Calculated properties

When the F–Si–(μ-O)–Si(NH)(O)–OCH3 surface dimer is calculated with VASP (PBE, initial state), the N 1s shift is -0.49 eV and the Si 2p shift of the right atom is 1.21 eV. We ran r2SCAN ΔSCF with a full core hole on the Si–NH–Si(O) dimer capped with H3C– (left) and –Br (right) at a strain of +0.5% and found that its N 1s shift is -0.68 eV and its Si 2p shift of the right atom is 1.99 eV. We ran Quantum ESPRESSO (PBE, equivalent core) on the +2% strained Cl-Si(NH)-O-Si-OH dimer and found that its N 1s shift is -1.21 eV and its Si 2p shift of the right atom is 1.79 eV. We ran VASP (PBE, half hole) on the NC-Si-O-Si-OH surface dimer (ε = −1%) and found that its N 1s shift is -0.76 eV, its Si 2p shift of the left atom is 1.56 eV and its Si 2p shift of the right atom is 1.47 eV. When HS–Si(O)–O–Si–CN dimers at +0.5% strain is calculated with VASP (PBE, initial state), the N 1s shift is -0.15 eV and the Si 2p shift of the left atom is 0.70 eV. When the H2N–Si–Si–H dimer under +1.5% strain is calculated with VASP (PBE, half hole), the N 1s shift is -0.09 eV, the Si 2p shift of the left atom is 0.64 eV and the Si 2p shift of the right atom is 0.22 eV. When the H2N–Si–Si(NH)–Cl surface dimer under +1.5% strain is calculated with VASP (PBE, initial state), the N 1s shift is -0.41 eV. We ran VASP (PBE, half hole) on the H2N–Si(CH2)–NH–Si–H dimer on a surface strained by +1.5% and found that its N 1s shift is 0.29 eV and its Si 2p shift of the right atom is 0.97 eV.